Calculated properties

Formula & Symmetry & Case & Method & Remark & A_iso(¹⁷⁷Hf) [MHz] & ¹⁷⁷Hf anisotropic hyperfine parameter b (A∥ = a + 2b) [MHz] \\
\hline
monoclinic HfO2 & P21/c & Ba on Hf's site next to a vacancy of O, charge -1, spin 1/2, on the O site with 3 Hf at a mean 2.08 Å, about C1 symmetry, nucleus: Hf with 7 O at 2.03 to 2.26 Å, 3.5 Å from the atom with the most spin & DFT-HSE06 & hardly checked against measurements for such a metal; the orbital term is left out, and may be large; the isotropic part lacks core polarization & 18.0 & 0.74 \\